DFT results

compound, space group, theory, remark, mixing enthalpy with respect to P3m1 YInSe3 and P3m1 YInS3 [meV per atom]
monoclinic Y2In2Se3S3, Cm, DFT-LDA, doubtful: it includes the strain energy of another functional's geometry, 3.988